First-principles data

When an N atom (in a molecule with no bond to the surface; bonded to 2 C and Ta; N-C 1.45 to 1.46 Å, N-Ta 1.98 Å) of intact adsorbed Ta(NMe2)5 on β-Si3N4(0001) surface with 6.0 NH2 and 6.0 NH groups per nm² (adsorption density 0.67 nm⁻²) is calculated with r2SCAN ΔSCF on r2SCAN+rVV10 geometries (remark: its lab check passed, but had no case like this), the binding energy Eb of the nitrogen 1s level with respect to the vacuum level of the surface without adsorbates (calibrated to one measured line) is 402.36 eV, the nitrogen 1s core-electron binding energy shift (ΔCEBE) from the same level in the substrate is 1.94 eV, the initial-state N 1s chemical shift referenced to the substrate signal is 1.80 eV and the core-hole screening contribution to the N 1s BE shift relative to the substrate signal is 0.14 eV.

We ran r2SCAN ΔSCF on r2SCAN+rVV10 geometries on an N atom (in C4H13N2OZr; bonded to 2 C and Zr, and to Hf of the surface; one of 2 alike) of the adsorbed product of the step O-Zr(NMe2)3* + H2O → O-Zr(NMe2)2(OH)* + HNMe2 (earlier: Zr(NMe2)4 binds at O-H and loses NMe2 as HNMe2) on monoclinic HfO2(-111) hydroxylated to 2.3 bridged and 2.3 terminal OH groups/nm² (adsorption density 0.76 nm⁻²) (remark: its lab check passed, but had no case like this; the product may have lower forms) and found that its binding energy Eb of the nitrogen 1s level with respect to the vacuum level of the surface without adsorbates (calibrated to one measured line) is 403.10 eV.